compound  system  theory  remark  thermodynamic transition level ε(+1/-1) relative to the valence band maximum of amorphous In3GaZn2O8 [eV]  (+1/-1) charge transition level below the CBM of amorphous In3GaZn2O8 [eV]  thermodynamic transition level ε(+1/-1) relative to the valence band maximum of amorphous HfO2 [eV]  (+1/-1) charge transition level below the CBM of amorphous HfO2 [eV]
In substituting for Hf near the a-HfO2/a-In3GaZn2O8 interface  1.2 Å into the amorphous HfO2 from interface 2, at a site bonded to 6 O  hybrid DFT (HSE06)  one site in one model; involves a charge at which the stack's own anions bond to each other; this method missed its lab check  1.28  0.98  1.23  4.32